With DFT (PBEsol), we obtain for P substituting for Se (site 2 of 2) in In4S3Se3 in C2 (1 in 9) a D(E) averaged from about 0.4 eV below to about 0.4 eV above EF of 0.413 states/eV per atom.